Calculated properties

| Crystal | System | Functional | Remark | Result |
|---|---|---|---|---|
| originally bare monoclinic ZrO2(-111) on which O has been replaced by 2 Cl at 0.8 per nm² | recoil ejection of Cl from the surface, Cl atom 0.16 Å below the topmost atom, with 2 Cl-Zr bonds to the surface, recoil along the outward surface normal, 1.33 nm² cell, 0 K | r2SCAN molecular dynamics | not checked against measurements; it probably comes clear as an ion, and the cost of making it neutral is counted | estimated outward kinetic energy Ek retained by the chlorine atom after ejection by a recoil of 6.208 eV 0.02 eV |
| non-crystalline Si3N4 with NH2 and NH, rearranged, then with added HCl at an areal density of 0.9 nm⁻² | recoil ejection of Cl from the surface, Cl recoil perpendicular to and away from the surface, site 0.42 Å below the outermost atom, 1 Cl–Si surface bond, cell area 1.16 nm², 0 K | r2SCAN molecular dynamics | not checked against measurements; the fragment may still share charge with the slab where its flight was stopped; a learned potential made the glass | estimated outward kinetic energy Ek retained by the chlorine atom after ejection by a recoil of 6.127 eV 0.29 eV |